Q: What does DFT (r2SCAN) give for Ga$_{2}$BiLaO$_{6}$ (Cmc2$_{1}$, orthorhombic)?
A: The splitting between the lowest and next conduction bands at the conduction band minimum is 0.71 eV, the smallest energy separation to the next band among states near the valence band maximum is 0.39 eV, the m$_{h}$* along the lightest direction is 2.81 mₑ, the maximum eigenvalue of the hole effective-mass tensor is 4.53 mₑ, the energy separation between the VBM and the opposite-spin valence band edge is 0.00 eV and the vertical energy spacing from the valence band edge to the next band below is 0.56 eV.

Q: What does r²SCAN+rVV10 give for Sc$_{2}$AgNaO$_{4}$ (P$\bar{3}$m1, trigonal)?
A: The splitting between the lowest and next conduction bands at the conduction band minimum is 1.68 eV, the smallest energy separation to the next band among states near the valence band maximum is 1.00 eV, the m$_{h}$* along the lightest direction is 1.89 mₑ, the energy separation between the VBM and the opposite-spin valence band edge is 0.00 eV and the vertical energy spacing from the valence band edge to the next band below is 1.24 eV.

Task: estimate the r²SCAN+rVV10 result for Ba$_{7}$S$_{3}$F$_{8}$ (R$\bar{3}$m, rhombohedral).
Answer: splitting between the lowest and next conduction bands at the conduction band minimum 0.23 eV, smallest energy separation to the next band among states near the valence band maximum 0.00 eV, m$_{h}$* along the lightest direction 3.58 mₑ, energy separation between the VBM and the opposite-spin valence band edge 0.00 eV and vertical energy spacing from the valence band edge to the next band below 0.00 eV

Task: estimate the r²SCAN+rVV10 result for Ca4Al6O13 (I-43m).
Answer: splitting between the lowest and next conduction bands at the conduction band minimum 2.42 eV, smallest energy separation to the next band among states near the valence band maximum 0.00 eV, energy separation between the VBM and the opposite-spin valence band edge 0.00 eV and vertical energy spacing from the valence band edge to the next band below 0.00 eV

Task: estimate the r²SCAN+rVV10 result for AlGeAsO$_{6}$ (P4$_{2}$nm, tetragonal).
Answer: splitting between the lowest and next conduction bands at the conduction band minimum 1.56 eV, smallest energy separation to the next band among states near the valence band maximum 0.51 eV, m$_{h}$* along the lightest direction 1.24 mₑ, maximum eigenvalue of the hole effective-mass tensor 1.84 mₑ, energy separation between the VBM and the opposite-spin valence band edge 0.00 eV and vertical energy spacing from the valence band edge to the next band below 0.81 eV

Q: What does r²SCAN+rVV10 give for InBrCl2 (P42/mnm)?
A: The splitting between the lowest and next conduction bands at the conduction band minimum is 0.55 eV, the smallest energy separation to the next band among states near the valence band maximum is 0.12 eV, the m$_{h}$* along the lightest direction is 1.46 mₑ, the maximum eigenvalue of the hole effective-mass tensor is 2.20 mₑ, the energy separation between the VBM and the opposite-spin valence band edge is 0.00 eV and the vertical energy spacing from the valence band edge to the next band below is 0.26 eV.

Task: estimate the r²SCAN+rVV10 result for AlAsO4 (I41md).
Answer: splitting between the lowest and next conduction bands at the conduction band minimum 2.90 eV, smallest energy separation to the next band among states near the valence band maximum 0.57 eV, m$_{h}$* along the lightest direction 1.25 mₑ, maximum eigenvalue of the hole effective-mass tensor 1.93 mₑ, energy separation between the VBM and the opposite-spin valence band edge 0.00 eV and vertical energy spacing from the valence band edge to the next band below 0.64 eV

Task: estimate the DFT (r2SCAN) result for Be$_{4}$ZnS$_{5}$ (P2$_{1}$, monoclinic).
Answer: splitting between the lowest and next conduction bands at the conduction band minimum 0.27 eV, smallest energy separation to the next band among states near the valence band maximum 0.00 eV, m$_{h}$* along the lightest direction 0.89 mₑ, maximum eigenvalue of the hole effective-mass tensor 1.47 mₑ, energy separation between the VBM and the opposite-spin valence band edge 0.00 eV and vertical energy spacing from the valence band edge to the next band below 0.00 eV

Q: What does r²SCAN+rVV10 give for ordered Ga$_{0.25}$Al$_{0.75}$GeAsO$_{6}$ (Pmm2, orthorhombic)?
A: The splitting between the lowest and next conduction bands at the conduction band minimum is 1.61 eV, the smallest energy separation to the next band among states near the valence band maximum is 0.50 eV, the m$_{h}$* along the lightest direction is 1.25 mₑ, the maximum eigenvalue of the hole effective-mass tensor is 1.88 mₑ, the energy separation between the VBM and the opposite-spin valence band edge is 0.00 eV and the vertical energy spacing from the valence band edge to the next band below is 0.79 eV.

Task: estimate the r²SCAN+rVV10 result for GeTeO$_{5}$ (P2$_{1}$/c, monoclinic).
Answer: splitting between the lowest and next conduction bands at the conduction band minimum 1.73 eV, smallest energy separation to the next band among states near the valence band maximum 0.00 eV, m$_{h}$* along the lightest direction 2.86 mₑ, maximum eigenvalue of the hole effective-mass tensor 6.87 mₑ, energy separation between the VBM and the opposite-spin valence band edge 0.00 eV and vertical energy spacing from the valence band edge to the next band below 0.08 eV

Task: estimate the r²SCAN+rVV10 result for MgLi$_{6}$Te$_{4}$ (R$\bar{3}$m, rhombohedral).
Answer: splitting between the lowest and next conduction bands at the conduction band minimum 0.50 eV, smallest energy separation to the next band among states near the valence band maximum 0.03 eV, m$_{h}$* along the lightest direction 0.29 mₑ, maximum eigenvalue of the hole effective-mass tensor 1.97 mₑ, energy separation between the VBM and the opposite-spin valence band edge 0.00 eV and vertical energy spacing from the valence band edge to the next band below 0.12 eV

Task: estimate the r²SCAN+rVV10 result for MoSm$_{6}$O$_{12}$ (R$\bar{3}$, rhombohedral).
Answer: splitting between the lowest and next conduction bands at the conduction band minimum 0.17 eV, smallest energy separation to the next band among states near the valence band maximum 0.00 eV, m$_{h}$* along the lightest direction 2.58 mₑ, maximum eigenvalue of the hole effective-mass tensor 8.69 mₑ, energy separation between the VBM and the opposite-spin valence band edge 0.00 eV and vertical energy spacing from the valence band edge to the next band below 0.20 eV

Q: What does r²SCAN+rVV10 give for ScSbO4 (P2/c)?
A: The splitting between the lowest and next conduction bands at the conduction band minimum is 1.27 eV, the smallest energy separation to the next band among states near the valence band maximum is 0.00 eV, the m$_{h}$* along the lightest direction is 1.80 mₑ, the maximum eigenvalue of the hole effective-mass tensor is 5.61 mₑ, the energy separation between the VBM and the opposite-spin valence band edge is 0.00 eV and the vertical energy spacing from the valence band edge to the next band below is 0.56 eV.

Task: estimate the r²SCAN+rVV10 result for AlGe$_{2}$AsO$_{8}$ (C2/c, monoclinic).
Answer: splitting between the lowest and next conduction bands at the conduction band minimum 2.23 eV, smallest energy separation to the next band among states near the valence band maximum 0.09 eV, m$_{h}$* along the lightest direction 0.85 mₑ, maximum eigenvalue of the hole effective-mass tensor 14.43 mₑ, energy separation between the VBM and the opposite-spin valence band edge 0.00 eV and vertical energy spacing from the valence band edge to the next band below 0.22 eV

Task: estimate the r²SCAN+rVV10 result for Zn$_{2}$SbB$_{3}$O$_{9}$ (P$\bar{3}$c1, trigonal).
Answer: splitting between the lowest and next conduction bands at the conduction band minimum 0.11 eV, smallest energy separation to the next band among states near the valence band maximum 0.00 eV, m$_{h}$* along the lightest direction 1.52 mₑ, maximum eigenvalue of the hole effective-mass tensor 35.02 mₑ, energy separation between the VBM and the opposite-spin valence band edge 0.00 eV and vertical energy spacing from the valence band edge to the next band below 0.03 eV

Task: estimate the r²SCAN+rVV10 result for SbO$_{5}$As (Pnma, orthorhombic).
Answer: splitting between the lowest and next conduction bands at the conduction band minimum 2.11 eV, smallest energy separation to the next band among states near the valence band maximum 0.00 eV, m$_{h}$* along the lightest direction 2.07 mₑ, maximum eigenvalue of the hole effective-mass tensor 26.8 mₑ, energy separation between the VBM and the opposite-spin valence band edge 0.00 eV and vertical energy spacing from the valence band edge to the next band below 0.00 eV

Task: estimate the r²SCAN+rVV10 result for LiMgGaO3 (Cmc21).
Answer: splitting between the lowest and next conduction bands at the conduction band minimum 2.30 eV, smallest energy separation to the next band among states near the valence band maximum 0.05 eV, m$_{h}$* along the lightest direction 0.87 mₑ, energy separation between the VBM and the opposite-spin valence band edge 0.00 eV and vertical energy spacing from the valence band edge to the next band below 0.11 eV

Q: What does r²SCAN+rVV10 give for AlGa$_{2}$Ge$_{3}$As$_{3}$O$_{18}$ (P4$_{2}$nm, tetragonal)?
A: The splitting between the lowest and next conduction bands at the conduction band minimum is 0.57 eV, the smallest energy separation to the next band among states near the valence band maximum is 0.00 eV, the m$_{h}$* along the lightest direction is 1.30 mₑ, the maximum eigenvalue of the hole effective-mass tensor is 2.31 mₑ, the energy separation between the VBM and the opposite-spin valence band edge is 0.00 eV and the vertical energy spacing from the valence band edge to the next band below is 0.10 eV.

Task: estimate the r²SCAN+rVV10 result for rock-salt quicklime (Fm$\bar{3}$m, cubic).
Answer: splitting between the lowest and next conduction bands at the conduction band minimum 4.76 eV, smallest energy separation to the next band among states near the valence band maximum 0.00 eV, m$_{h}$* along the lightest direction 1.39 mₑ, maximum eigenvalue of the hole effective-mass tensor 1.39 mₑ, energy separation between the VBM and the opposite-spin valence band edge 0.00 eV and vertical energy spacing from the valence band edge to the next band below 0.00 eV

Task: estimate the r²SCAN+rVV10 result for cadmium chloride (P4$_{2}$/mnm, tetragonal).
Answer: splitting between the lowest and next conduction bands at the conduction band minimum 3.19 eV, smallest energy separation to the next band among states near the valence band maximum 0.00 eV, m$_{h}$* along the lightest direction 1.20 mₑ, maximum eigenvalue of the hole effective-mass tensor 2.84 mₑ, energy separation between the VBM and the opposite-spin valence band edge 0.00 eV and vertical energy spacing from the valence band edge to the next band below 0.25 eV

Task: estimate the r²SCAN+rVV10 result for ordered Ga$_{0.5}$Al$_{0.5}$AsO$_{4}$ (P$\bar{1}$, triclinic).
Answer: splitting between the lowest and next conduction bands at the conduction band minimum 3.42 eV, smallest energy separation to the next band among states near the valence band maximum 0.55 eV, m$_{h}$* along the lightest direction 1.22 mₑ, maximum eigenvalue of the hole effective-mass tensor 1.98 mₑ, energy separation between the VBM and the opposite-spin valence band edge 0.00 eV and vertical energy spacing from the valence band edge to the next band below 0.63 eV

Task: estimate the r²SCAN+rVV10 result for CaDy2O4 (Fd-3m).
Answer: splitting between the lowest and next conduction bands at the conduction band minimum 0.08 eV, smallest energy separation to the next band among states near the valence band maximum 0.00 eV, m$_{h}$* along the lightest direction 1.89 mₑ, maximum eigenvalue of the hole effective-mass tensor 1.89 mₑ, energy separation between the VBM and the opposite-spin valence band edge 0.00 eV and vertical energy spacing from the valence band edge to the next band below 0.00 eV

Task: estimate the r²SCAN+rVV10 result for ilmenite-type magnesium metagermanate.
Answer: splitting between the lowest and next conduction bands at the conduction band minimum 2.99 eV, smallest energy separation to the next band among states near the valence band maximum 0.01 eV, m$_{h}$* along the lightest direction 2.91 mₑ, maximum eigenvalue of the hole effective-mass tensor 4.63 mₑ, energy separation between the VBM and the opposite-spin valence band edge 0.00 eV and vertical energy spacing from the valence band edge to the next band below 0.13 eV

Task: estimate the r²SCAN+rVV10 result for TaAl$_{2}$SbO$_{8}$ (Imm2, orthorhombic).
Answer: splitting between the lowest and next conduction bands at the conduction band minimum 1.06 eV, smallest energy separation to the next band among states near the valence band maximum 0.55 eV, m$_{h}$* along the lightest direction 1.41 mₑ, maximum eigenvalue of the hole effective-mass tensor 2.16 mₑ, energy separation between the VBM and the opposite-spin valence band edge 0.00 eV and vertical energy spacing from the valence band edge to the next band below 0.61 eV